Calculated properties

Compound & Case & Functional & Remark & Result \\
\hline
4H-SiC(0001), with one H on each top Si atom & reaction Ru(tmm)(CO)3 → Ru(tmm)(CO)2* + CO (Ru(tmm)(CO)3 = tricarbonyl(trimethylenemethane)ruthenium), 0.98 nm² cell & HSE06-D3(BJ)//r2SCAN+rVV10 & not checked against measurements; on the hexagonally stacked one of this polytype's two terraces & reaction energy (from the separated reactants to the adsorbed products) 0.75 eV; reaction energy (from the separated reactants to the separated products) 0.92 eV; desorption energy of the gaseous product 0.17 eV \\
amorphous HfO2 surface with an OH density of 6.7 nm⁻² & reaction Si2H6 → SiH3* + SiH3*, 1.19 nm² cell & ωB97M-V//r2SCAN+rVV10 & not checked against measurements; one patch of a glass that a learned potential made; other bonds change too & reaction energy (from the separated reactants to the adsorbed products) -0.64 eV \\
clean TiN(100) & reaction [C4H9S]* + MoO2Cl2 → Cl* + [C4H9S]MoO2Cl at a full inhibitor layer of butanethiol (bound by BuSH → C4H9S* + ½ H2; 5.6 per nm²), 1.78 nm² cell & rev-vdW-DF2//r2SCAN+rVV10 & not checked against measurements; other bonds change too; the reference layer relaxed to a lower form & reaction energy (from the separated reactants to the separated products) 1.39 eV \\
amorphous MoO3 with 4.1 OH per nm² (a model of molybdenum's native oxide) & reaction [C6H6N]* + Ru(tmm)(CO)3 → [C6H6N]Ru(tmm)(CO)2* + CO (Ru(tmm)(CO)3 = tricarbonyl(trimethylenemethane)ruthenium) at a full inhibitor layer of aniline (bound by aniline + OH* → C6H6N* + H2O; 2.7 per nm²), less one molecule per cell,, 1.46 nm² cell & r2SCAN+rVV10 & not checked against measurements; one patch of a glass that a learned potential made & reaction energy (from the separated reactants to the adsorbed products) 0.67 eV; reaction energy (from the separated reactants to the separated products) 0.91 eV \\
amorphous Al2O3 with 7.2 OH per nm² & reaction C4H7O2* + H2 → nPrCOOH + H* at a full inhibitor layer of butanoic acid (bound by nPrCOOH + OH* → C4H7O2* + H2O; 4.5 per nm²), 1.11 nm² cell & HSE06-D3(BJ)//r2SCAN+rVV10 & r2SCAN+rVV10 missed its lab check on layers' densities and losses; one patch of a glass that a learned potential made; the reference surface relaxed to a lower form; the slab has a lower form & reaction energy (from the separated reactants to the adsorbed products) 1.17 eV; reaction energy (from the separated reactants to the separated products) 1.94 eV; desorption energy of the gaseous product 0.78 eV \\
adsorbate-free (111) surface of CoSi2 whose outermost trilayer is Si-Co-Si & reaction MoCl5 → MoCl4* + Cl* at a full inhibitor layer of (dimethylamino)trimethylsilane (bound by SiMe3(NMe2) → SiC5H14N* + H*; 2.7 per nm²), less one molecule per cell,, 1.10 nm² cell & rev-vdW-DF2//r2SCAN+rVV10 & not checked against measurements & reaction energy (from the separated reactants to the adsorbed products) -2.25 eV \\
β-Si3N4(0001) with 6.0 OH and 6.0 NH per nm², carrying the product of O-H* + Mo(C6H6)2 → O-Mo(C6H6)(C6H6·H)* & reaction Mo(C6H6)(C6H6·H)* + H2 → MoH(C6H6)(C6H6·H)* + H* (with that H on an atom that held the fragment), 1.50 nm² cell & ωB97M-V//r2SCAN+rVV10 & not checked against measurements; a product has no bond to the surface, and might desorb; other bonds change too; the slab has a lower form & reaction energy (from the separated reactants to the adsorbed products) -0.43 eV \\
bare Pt(111) slab & reaction [C4H7O]* + Hf(NMe2)4 → NMe2* + [C4H7O]Hf(NMe2)3* (Hf(NMe2)4 = tetrakis(dimethylamido)hafnium) at a full inhibitor layer of butanal (bound by butanal → C4H7O* + ½ H2; 5.4 per nm²), less one molecule per cell,, 1.67 nm² cell & rev-vdW-DF2//r2SCAN+rVV10 & not checked against measurements; the reference layer relaxed to a lower form & reaction energy (from the separated reactants to the adsorbed products) 0.80 eV \\